Simulation summary

With DD-r2SCAN, we obtain for a Mg–N defect pair (Mg_In–N_P) in InP (most stable configuration of each charge state) a lowest eigenvalue of the elastic dipole tensor in charge state -1, with the Fermi level at the VBM (positive for lattice expansion) of -13.2 eV, an intermediate principal value of the elastic dipole tensor (positive = expansive) for charge state -1, Fermi level at the VBM of -13.2 eV and a largest principal value of the elastic dipole tensor in charge state -1 with the Fermi level at the VBM (positive for lattice expansion) of -12.6 eV.
With HSE06 hybrid DFT, we obtain for an Al–Nb defect pair (Al_Hf–Nb_Hf) in baddeleyite-type HfO₂ (most stable configuration of each charge state) (remark: the pair may not be bound; the supercell may bias an open shell's anisotropy; not checked against measurements) a lowest eigenvalue of the elastic dipole tensor in charge state -2, with the Fermi level at the VBM (positive for lattice expansion) of -14.1 eV, an intermediate principal value of the elastic dipole tensor (positive = expansive) for charge state -2, Fermi level at the VBM of -3.7 eV and a largest principal value of the elastic dipole tensor in charge state -2 with the Fermi level at the VBM (positive for lattice expansion) of 2.4 eV.
With HSE06 hybrid DFT, we obtain for an As–Zr defect pair (As_Si–Zr_Si) in alpha-quartz SiO₂ (most stable configuration of each charge state) (remark: not checked against measurements) a lowest eigenvalue of the elastic dipole tensor in charge state +1, with the Fermi level at the VBM (positive for lattice expansion) of -2.7 eV, an intermediate principal value of the elastic dipole tensor (positive = expansive) for charge state +1, Fermi level at the VBM of 3.6 eV and a largest principal value of the elastic dipole tensor in charge state +1 with the Fermi level at the VBM (positive for lattice expansion) of 9.0 eV.
With r2SCAN meta-GGA, we obtain for a Mg–Mg defect pair (Mg_C–Mg_C) in cubic diamond (C) (most stable configuration of each charge state) a lowest eigenvalue of the elastic dipole tensor in charge state -2, with the Fermi level at the VBM (positive for lattice expansion) of 23.0 eV, an intermediate principal value of the elastic dipole tensor (positive = expansive) for charge state -2, Fermi level at the VBM of 65.0 eV and a largest principal value of the elastic dipole tensor in charge state -2 with the Fermi level at the VBM (positive for lattice expansion) of 65.0 eV.